Crystal	Case	Functional	Remark	Bader charge on Hf at the site of attack [e]	Partial charge (Bader) on the leaving O [e]	net Bader charge on the reacting molecule's Br [e]	Bader charge q(H) of the transferred atom [e]
amorphous Hf2Si2O5N2	reaction Hf-O + HBr → Hf-Br + H-O of one molecule with one Hf-O bond, at one 2.24 Å bond picked for a low product, with the attacked Hf bonded to 6 O, and the leaving O to 1 Si and 2 Hf at angles of 98° and 142° to the bond, in the product	r2SCAN+rVV10	a learned potential made the glass; other bonds change too; the molecule splits at another bond first	2.58	-1.50	-0.62	0.65